Calculated properties

When a single copper impurity atom in Hf2W3C5 (P6_3/mmc, no. 194) is calculated with DFT-r2SCAN, the dissolution energy of copper is 3.84 eV, the enthalpy of dissolution per Cu atom at saturation is 3.84 eV, the ΔV_rel(Cu) is -3.1 Å3 and the excess of the dissolution enthalpy at saturation over its element-referenced value is 0.00 eV. When a single copper impurity atom in Os2B3 (P6_3/mmc, no. 194) is calculated with DFT-r2SCAN, the dissolution energy of copper is 1.70 eV, the enthalpy of dissolution per Cu atom at saturation is 1.70 eV, the ΔV_rel(Cu) is -1.4 Å3 and the excess of the dissolution enthalpy at saturation over its element-referenced value is 0.00 eV.